Relaxed structures from a DFT study of Ru on Si's site at the Frank partial of interstitial type in Si (Fd-3m)

They can include metastable forms and reference structures, such as a clean host or a free molecule. Learned potentials proposed many of the starting structures, and made any amorphous part.

The defect in the dipole's cell (RuSi623), relaxed in r2SCAN:
624
Lattice="20.0514 -20.3168 -0.0005 20.2121 20.3168 -0.0013 0 0 15.3992" pbc="T T T"
Si 25.357 -12.396 0.014
Si 25.377 -10.052 0.042
Si 18.658 -9.753 0.019
Si 14.126 -9.152 0.012
Si 20.909 -9.005 0.032
Si 14.143 -6.762 0.045
Si 23.341 5.913 0.047
Si 25.574 6.791 0.025
Si 18.799 9.019 0.03
Si 21.048 9.771 0.01
Si 14.32 10.055 0.048
Si 14.328 12.4 0.019
Si 27.661 -9.525 0.077
Si 27.664 -7.141 0.079
Si 20.942 -6.652 0.061
Si 29.923 -6.561 0.072
Si 23.226 -5.966 0.07
Si 16.38 -5.893 0.062
Si 29.95 -4.169 0.076
Si 23.288 -3.588 0.093
Si 16.396 -3.514 0.106
Si 25.596 -2.904 0.099
Si 11.803 -2.81 0.119
Si 18.678 -2.736 0.106
Si 25.622 -0.486 0.149
Si 21.056 2.751 0.1
Si 27.969 2.884 0.074
Si 23.336 3.532 0.085
Si 16.459 3.601 0.121
Si 16.499 5.977 0.084
Si 9.776 6.553 0.119
Si 18.779 6.668 0.062
Si 12.042 7.132 0.102
Si 12.039 9.512 0.08
Si 18.733 -0.365 0.167
Si 21.015 0.378 0.153
Si 14.17 2.89 0.153
Si 9.754 4.157 0.17
Si 27.885 0.342 0.273
Si 14.18 0.47 0.267
Si 11.914 -0.296 0.424
Si 8.28 -1.336 1.48
Si 5.991 -1.136 1.611
Si 31.524 1.425 1.557
Si 33.627 -1.102 1.685
Si 5.931 1.125 1.669
Si 33.766 1.158 1.74
Si 19.715 -19.147 1.782
Si 6.38 -4.762 1.847
Si 8.5 -3.63 1.845
Si 35.75 -1.943 1.766
Si 3.818 1.953 1.761
Si 37.778 1.981 1.78
Si 22.119 16.009 1.845
Si 22.054 18.35 1.752
Si 19.902 19.158 1.779
Si 24.109 -16.065 1.88
Si 17.55 -15.992 1.865
Si 19.747 -15.203 1.874
Si 26.44 -13.256 1.938
Si 13.104 -13.171 1.89
Si 19.754 -12.871 1.909
Si 15.282 -12.208 1.906
Si 21.989 -12.145 1.922
Si 15.287 -9.855 1.934
Si 10.814 -9.561 1.903
Si 17.516 -9.006 1.948
Si 10.858 -7.184 1.895
Si 33.312 -4.708 1.891
Si 35.611 -4.248 1.881
Si 31.244 3.711 1.87
Si 6.355 4.735 1.901
Si 33.336 4.829 1.871
Si 28.846 7.237 1.907
Si 22.199 9.032 1.937
Si 28.888 9.612 1.902
Si 24.426 9.891 1.919
Si 17.7 12.153 1.918
Si 24.43 12.249 1.888
Si 19.934 12.883 1.899
Si 26.613 13.229 1.872
Si 13.243 13.277 1.935
Si 19.926 15.215 1.865
Si 28.742 -10.446 2.008
Si 22.017 -9.809 1.954
Si 24.293 -9.184 1.969
Si 30.999 -7.498 1.994
Si 24.324 -6.819 1.995
Si 17.536 -6.645 1.981
Si 26.604 -6.206 2.008
Si 12.984 -6.026 1.973
Si 19.802 -5.874 1.99
Si 26.667 -3.799 2.033
Si 12.973 -3.591 2.033
Si 19.843 -3.51 2.021
Si 22.14 -2.784 2.023
Si 15.238 -2.735 2.039
Si 17.608 2.797 2.046
Si 24.511 2.752 2.006
Si 19.898 3.528 2.021
Si 26.766 3.618 1.999
Si 19.925 5.892 1.988
Si 26.736 6.059 1.952
Si 13.11 6.199 2.03
Si 22.187 6.669 1.969
Si 15.39 6.823 2.006
Si 8.693 7.491 2.027
Si 15.409 9.187 1.973
Si 17.684 9.817 1.952
Si 10.956 10.439 2.001
Si 28.952 -3.189 2.061
Si 22.2 -0.408 2.059
Si 17.587 0.421 2.099
Si 24.497 0.353 2.084
Si 10.79 3.15 2.129
Si 13.072 3.792 2.069
Si 29.069 -0.763 2.222
Si 15.316 -0.341 2.162
Si 10.867 0.713 2.427
Si 8.809 -0.068 3.343
Si 30.942 0.172 3.428
Si 5.009 -1.924 3.559
Si 7.131 1.594 3.589
Si 20.721 -18.346 3.719
Si 32.536 -1.564 3.668
Si 2.85 -1.159 3.668
Si 36.779 -1.144 3.693
Si 2.812 1.154 3.688
Si 36.817 1.17 3.723
Si 34.683 1.965 3.677
Si 18.875 18.356 3.703
Si 20.819 -16.003 3.796
Si 23.038 -15.268 3.809
Si 16.472 -15.215 3.8
Si 23.075 -12.954 3.845
Si 16.439 -12.894 3.83
Si 18.651 -12.092 3.839
Si 11.964 -10.217 3.83
Si 9.709 -6.532 3.81
Si 5.174 -4.213 3.764
Si 9.725 -4.143 3.793
Si 32.256 -3.862 3.828
Si 7.438 3.877 3.822
Si 30.002 4.192 3.803
Si 34.517 4.256 3.796
Si 30.003 6.578 3.817
Si 32.136 7.738 3.816
Si 25.585 9.185 3.847
Si 27.742 10.262 3.827
Si 21.048 12.112 3.827
Si 27.784 12.625 3.804
Si 23.26 12.923 3.81
Si 16.608 12.959 3.841
Si 23.218 15.244 3.774
Si 16.634 15.273 3.806
Si 18.848 16.012 3.786
Si 25.355 -12.398 3.864
Si 25.375 -10.055 3.893
Si 18.659 -9.751 3.871
Si 27.66 -9.528 3.93
Si 14.126 -9.154 3.862
Si 20.908 -9.005 3.883
Si 27.663 -7.147 3.934
Si 14.144 -6.764 3.894
Si 20.938 -6.653 3.913
Si 29.929 -6.58 3.941
Si 23.219 -5.968 3.921
Si 16.381 -5.893 3.91
Si 23.275 -3.59 3.948
Si 21.06 2.75 3.944
Si 27.949 2.835 3.919
Si 23.341 3.528 3.927
Si 23.342 5.911 3.894
Si 16.5 5.976 3.932
Si 18.779 6.667 3.91
Si 25.574 6.79 3.876
Si 12.041 7.135 3.949
Si 18.8 9.019 3.878
Si 12.039 9.517 3.925
Si 21.048 9.771 3.859
Si 14.321 10.057 3.894
Si 14.329 12.403 3.858
Si 29.952 -4.191 3.967
Si 16.399 -3.514 3.954
Si 25.567 -2.887 3.957
Si 11.802 -2.811 3.969
Si 18.682 -2.735 3.951
Si 25.63 -0.463 4.03
Si 18.746 -0.364 4.004
Si 21.036 0.377 3.982
Si 14.171 2.889 4.001
Si 16.459 3.601 3.968
Si 9.753 4.157 4.019
Si 9.776 6.554 3.968
Si 27.931 0.304 4.087
Si 14.179 0.469 4.114
Si 11.914 -0.297 4.272
Si 8.274 -1.337 5.331
Si 5.983 -1.136 5.465
Si 5.926 1.125 5.521
Si 31.371 1.373 5.463
Si 35.824 -1.944 5.643
Si 33.719 -1.104 5.603
Si 33.658 1.158 5.552
Si 3.811 1.95 5.617
Si 22.048 18.35 5.601
Si 19.894 19.156 5.63
Si 19.721 -19.149 5.655
Si 24.106 -16.068 5.732
Si 17.553 -15.995 5.722
Si 19.748 -15.205 5.729
Si 13.087 -13.192 5.742
Si 10.86 -7.187 5.745
Si 6.378 -4.76 5.7
Si 35.621 -4.248 5.733
Si 8.498 -3.63 5.696
Si 37.788 1.978 5.665
Si 31.199 3.678 5.725
Si 33.315 4.802 5.729
Si 28.893 9.6 5.749
Si 24.428 12.251 5.739
Si 19.934 12.885 5.748
Si 26.61 13.231 5.725
Si 19.927 15.217 5.714
Si 22.12 16.009 5.695
Si 26.438 -13.259 5.789
Si 19.753 -12.873 5.761
Si 15.27 -12.222 5.758
Si 21.988 -12.147 5.773
Si 15.28 -9.866 5.785
Si 22.014 -9.811 5.805
Si 10.814 -9.565 5.753
Si 24.29 -9.187 5.82
Si 17.509 -9.013 5.799
Si 24.317 -6.823 5.844
Si 17.53 -6.651 5.832
Si 12.984 -6.027 5.823
Si 19.794 -5.879 5.84
Si 33.33 -4.736 5.75
Si 26.756 3.605 5.836
Si 6.353 4.733 5.75
Si 19.924 5.892 5.836
Si 26.735 6.047 5.8
Si 22.186 6.669 5.816
Si 28.851 7.219 5.751
Si 22.197 9.032 5.787
Si 15.411 9.186 5.82
Si 17.685 9.817 5.801
Si 24.424 9.893 5.769
Si 17.701 12.153 5.767
Si 13.253 13.254 5.788
Si 28.742 -10.451 5.858
Si 31.005 -7.514 5.853
Si 26.597 -6.209 5.86
Si 26.642 -3.8 5.878
Si 12.974 -3.591 5.882
Si 19.832 -3.515 5.872
Si 28.921 -3.166 5.911
Si 22.123 -2.787 5.874
Si 15.239 -2.735 5.886
Si 22.172 -0.41 5.912
Si 24.452 0.348 5.929
Si 17.591 0.421 5.939
Si 24.496 2.747 5.856
Si 17.608 2.797 5.893
Si 19.898 3.527 5.866
Si 13.073 3.791 5.916
Si 13.111 6.197 5.876
Si 15.391 6.822 5.854
Si 8.692 7.487 5.878
Si 10.958 10.427 5.855
Si 15.319 -0.341 6.006
Si 10.791 3.15 5.978
Si 28.872 -0.719 6.153
Si 10.872 0.712 6.274
Si 8.815 -0.068 7.189
Si 30.833 0.057 7.301
Si 4.995 -1.922 7.413
Si 7.138 1.594 7.435
Si 32.517 -1.592 7.518
Si 2.832 -1.161 7.527
Si 2.812 1.152 7.549
Si 34.575 1.934 7.525
Si 20.722 -18.349 7.587
Si 5.17 -4.21 7.615
Si 9.727 -4.143 7.642
Si 36.807 -1.142 7.577
Si 36.743 1.17 7.574
Si 23.215 15.246 7.627
Si 18.851 16.013 7.638
Si 18.895 18.357 7.572
Si 20.818 -16.006 7.651
Si 23.037 -15.269 7.66
Si 16.458 -15.231 7.653
Si 23.074 -12.955 7.696
Si 16.427 -12.908 7.681
Si 25.354 -12.4 7.715
Si 18.641 -12.101 7.689
Si 11.96 -10.224 7.681
Si 25.373 -10.058 7.743
Si 18.651 -9.76 7.721
Si 14.122 -9.159 7.713
Si 20.9 -9.013 7.733
Si 14.141 -6.767 7.745
Si 9.71 -6.533 7.659
Si 32.252 -3.887 7.675
Si 7.439 3.877 7.671
Si 29.969 4.17 7.663
Si 34.499 4.233 7.652
Si 23.338 5.912 7.743
Si 29.996 6.564 7.673
Si 25.572 6.79 7.721
Si 32.127 7.729 7.668
Si 18.799 9.02 7.729
Si 25.585 9.183 7.694
Si 21.047 9.771 7.71
Si 14.325 10.047 7.744
Si 27.746 10.254 7.674
Si 21.044 12.114 7.678
Si 14.338 12.39 7.712
Si 27.786 12.62 7.652
Si 23.257 12.923 7.661
Si 16.614 12.955 7.692
Si 16.64 15.27 7.658
Si 27.658 -9.533 7.779
Si 27.657 -7.151 7.782
Si 20.929 -6.661 7.763
Si 29.922 -6.58 7.785
Si 23.208 -5.976 7.772
Si 16.377 -5.896 7.761
Si 29.94 -4.184 7.805
Si 23.255 -3.599 7.799
Si 16.393 -3.517 7.804
Si 25.541 -2.895 7.808
Si 11.804 -2.811 7.817
Si 18.674 -2.738 7.802
Si 21.007 0.377 7.831
Si 21.05 2.75 7.793
Si 27.903 2.824 7.777
Si 23.329 3.531 7.774
Si 16.461 3.601 7.818
Si 16.5 5.978 7.783
Si 9.777 6.551 7.817
Si 18.78 6.667 7.76
Si 12.044 7.125 7.798
Si 12.044 9.502 7.773
Si 25.533 -0.472 7.897
Si 18.729 -0.366 7.854
Si 14.172 2.89 7.85
Si 9.755 4.156 7.868
Si 27.792 0.294 7.988
Si 14.185 0.47 7.962
Si 11.919 -0.297 8.12
Si 8.28 -1.337 9.176
Si 5.99 -1.136 9.309
Si 5.941 1.125 9.369
Si 33.561 1.136 9.433
Si 31.252 1.291 9.365
Si 19.682 -19.149 9.506
Si 6.379 -4.761 9.546
Si 8.5 -3.63 9.544
Si 35.799 -1.942 9.504
Si 33.682 -1.122 9.468
Si 3.83 1.952 9.462
Si 37.733 1.969 9.518
Si 22.116 16.01 9.548
Si 22.035 18.352 9.469
Si 19.877 19.156 9.511
Si 24.11 -16.066 9.581
Si 17.543 -16.003 9.575
Si 19.741 -15.211 9.579
Si 26.44 -13.259 9.638
Si 13.075 -13.21 9.593
Si 19.747 -12.878 9.611
Si 15.26 -12.233 9.608
Si 21.983 -12.151 9.623
Si 15.275 -9.874 9.635
Si 10.812 -9.567 9.603
Si 17.504 -9.019 9.649
Si 10.858 -7.188 9.594
Si 33.337 -4.749 9.597
Si 35.622 -4.25 9.58
Si 31.173 3.623 9.574
Si 6.356 4.733 9.6
Si 33.292 4.776 9.581
Si 28.849 7.213 9.606
Si 22.198 9.031 9.636
Si 28.892 9.595 9.6
Si 24.425 9.89 9.617
Si 17.698 12.155 9.623
Si 24.429 12.249 9.587
Si 19.931 12.886 9.602
Si 13.256 13.244 9.636
Si 26.611 13.23 9.57
Si 19.922 15.218 9.571
Si 28.742 -10.454 9.707
Si 22.009 -9.816 9.655
Si 24.285 -9.192 9.669
Si 31.011 -7.533 9.685
Si 24.309 -6.829 9.694
Si 17.525 -6.656 9.682
Si 26.59 -6.218 9.709
Si 12.983 -6.028 9.673
Si 19.788 -5.883 9.691
Si 26.625 -3.81 9.724
Si 12.974 -3.592 9.732
Si 19.823 -3.52 9.724
Si 22.111 -2.79 9.727
Si 15.238 -2.736 9.738
Si 17.607 2.797 9.745
Si 24.474 2.751 9.706
Si 19.898 3.527 9.72
Si 26.73 3.614 9.688
Si 19.924 5.891 9.687
Si 26.726 6.051 9.65
Si 13.112 6.197 9.729
Si 22.187 6.668 9.667
Si 15.391 6.824 9.707
Si 8.693 7.485 9.727
Si 15.409 9.189 9.677
Si 17.685 9.818 9.654
Si 10.961 10.414 9.695
Si 28.907 -3.191 9.752
Si 22.126 -0.413 9.767
Si 17.589 0.421 9.795
Si 24.382 0.354 9.784
Si 10.792 3.149 9.828
Si 13.074 3.791 9.768
Si 15.317 -0.341 9.86
Si 28.789 -0.745 9.976
Si 10.874 0.712 10.123
Si 8.817 -0.07 11.038
Si 5.013 -1.925 11.257
Si 30.72 -0.057 11.295
Si 7.143 1.593 11.287
Si 20.734 -18.347 11.413
Si 32.494 -1.606 11.4
Si 2.856 -1.16 11.37
Si 2.822 1.152 11.384
Si 36.691 1.166 11.435
Si 34.507 1.917 11.399
Si 18.837 18.361 11.444
Si 20.822 -16.005 11.496
Si 23.04 -15.268 11.508
Si 16.447 -15.236 11.501
Si 23.075 -12.955 11.544
Si 16.422 -12.912 11.53
Si 18.637 -12.103 11.539
Si 11.96 -10.224 11.529
Si 9.709 -6.532 11.507
Si 5.174 -4.214 11.463
Si 9.726 -4.142 11.492
Si 32.266 -3.906 11.519
Si 36.727 -1.149 11.469
Si 7.441 3.878 11.521
Si 29.97 4.15 11.516
Si 34.485 4.221 11.502
Si 30.002 6.552 11.524
Si 32.125 7.729 11.518
Si 25.584 9.185 11.546
Si 27.742 10.26 11.519
Si 21.047 12.111 11.527
Si 27.784 12.624 11.499
Si 23.259 12.921 11.509
Si 16.605 12.961 11.547
Si 23.218 15.243 11.475
Si 16.628 15.276 11.517
Si 18.84 16.015 11.493
Si 25.355 -12.401 11.564
Si 25.373 -10.059 11.592
Si 18.65 -9.762 11.57
Si 27.657 -9.537 11.628
Si 14.121 -9.159 11.562
Si 20.9 -9.013 11.583
Si 27.661 -7.158 11.627
Si 14.141 -6.767 11.594
Si 20.929 -6.662 11.613
Si 29.933 -6.623 11.612
Si 23.208 -5.976 11.621
Si 16.377 -5.896 11.611
Si 29.965 -4.252 11.608
Si 23.254 -3.601 11.648
Si 27.892 2.82 11.611
Si 23.331 3.532 11.634
Si 23.338 5.913 11.597
Si 16.5 5.977 11.634
Si 18.78 6.667 11.611
Si 25.572 6.79 11.575
Si 18.8 9.018 11.58
Si 12.041 9.511 11.628
Si 21.048 9.77 11.56
Si 14.32 10.059 11.601
Si 14.327 12.407 11.578
Si 16.393 -3.516 11.656
Si 25.536 -2.891 11.653
Si 11.803 -2.81 11.668
Si 18.675 -2.738 11.656
Si 25.484 -0.471 11.725
Si 18.727 -0.366 11.715
Si 21.006 0.377 11.7
Si 21.051 2.75 11.65
Si 14.172 2.889 11.702
Si 16.46 3.601 11.67
Si 9.756 4.157 11.718
Si 9.778 6.553 11.668
Si 12.044 7.131 11.65
Si 27.718 0.3 11.787
Si 14.183 0.47 11.815
Si 11.917 -0.296 11.972
Si 8.283 -1.337 13.028
Si 5.994 -1.136 13.159
Si 5.937 1.125 13.217
Si 19.715 -19.149 13.33
Si 33.495 1.119 13.309
Si 3.824 1.952 13.308
Si 37.779 1.978 13.326
Si 22.055 18.348 13.302
Si 19.904 19.156 13.336
Si 24.11 -16.066 13.43
Si 17.553 -15.996 13.415
Si 19.749 -15.203 13.424
Si 13.075 -13.205 13.442
Si 10.858 -7.185 13.442
Si 6.38 -4.762 13.397
Si 35.601 -4.244 13.44
Si 8.5 -3.631 13.394
Si 35.674 -1.931 13.4
Si 33.513 -1.134 13.436
Si 29.189 -0.689 13.438
Si 31.161 3.621 13.44
Si 6.356 4.734 13.45
Si 33.282 4.78 13.426
Si 28.849 7.226 13.446
Si 28.889 9.604 13.443
Si 24.429 12.25 13.438
Si 19.933 12.883 13.449
Si 26.612 13.229 13.42
Si 19.924 15.215 13.416
Si 22.119 16.007 13.395
Si 26.44 -13.258 13.488
Si 19.755 -12.87 13.458
Si 15.26 -12.229 13.457
Si 21.991 -12.141 13.471
Si 15.276 -9.87 13.484
Si 22.021 -9.803 13.503
Si 10.812 -9.563 13.45
Si 24.3 -9.176 13.518
Si 17.506 -9.016 13.498
Si 24.334 -6.806 13.539
Si 17.528 -6.654 13.532
Si 12.983 -6.026 13.522
Si 19.792 -5.881 13.542
Si 33.306 -4.707 13.487
Si 26.693 -3.762 13.549
Si 29.013 -3.167 13.496
Si 31.176 1.252 13.527
Si 26.756 3.611 13.541
Si 19.924 5.892 13.539
Si 26.734 6.053 13.502
Si 22.186 6.669 13.519
Si 22.198 9.032 13.487
Si 15.409 9.188 13.525
Si 17.684 9.817 13.502
Si 24.425 9.892 13.468
Si 17.7 12.153 13.47
Si 13.239 13.276 13.505
Si 28.741 -10.452 13.558
Si 31 -7.517 13.55
Si 26.623 -6.186 13.551
Si 12.973 -3.591 13.582
Si 19.83 -3.517 13.576
Si 22.122 -2.789 13.58
Si 15.237 -2.735 13.589
Si 22.149 -0.412 13.633
Si 24.418 0.355 13.648
Si 17.606 2.797 13.597
Si 24.494 2.753 13.565
Si 19.896 3.528 13.573
Si 13.073 3.792 13.618
Si 13.111 6.199 13.58
Si 15.39 6.823 13.556
Si 8.693 7.487 13.577
Si 10.958 10.426 13.554
Si 15.315 -0.341 13.713
Si 17.586 0.421 13.651
Si 10.791 3.151 13.678
Si 10.871 0.714 13.975
Si 8.815 -0.068 14.89
Si 5.011 -1.924 15.107
Si 7.137 1.594 15.137
Si 2.853 -1.16 15.217
Si 2.819 1.153 15.233
Si 36.777 1.169 15.239
Si 34.62 1.937 15.177
Si 20.731 -18.344 15.259
Si 20.822 -16.002 15.344
Si 16.461 -15.224 15.342
Si 5.174 -4.213 15.313
Si 9.726 -4.143 15.342
Si 32.095 -1.371 15.318
Si 36.792 -1.146 15.263
Si 34.506 4.234 15.333
Si 27.786 12.622 15.35
Si 23.218 15.244 15.324
Si 18.845 16.009 15.337
Si 18.884 18.352 15.26
Si 23.04 -15.266 15.357
Si 23.077 -12.952 15.393
Si 16.434 -12.901 15.375
Si 18.647 -12.095 15.386
Si 11.964 -10.21 15.378
Si 9.709 -6.533 15.358
Si 32.24 -3.749 15.395
Ru 30.159 0.22 15.385
Si 7.439 3.877 15.372
Si 30.005 4.237 15.377
Si 30.001 6.609 15.374
Si 32.137 7.748 15.369
Si 25.586 9.185 15.395
Si 27.744 10.257 15.37
Si 21.047 12.112 15.377
Si 23.26 12.922 15.36
Si 16.607 12.957 15.392
Si 16.63 15.271 15.359
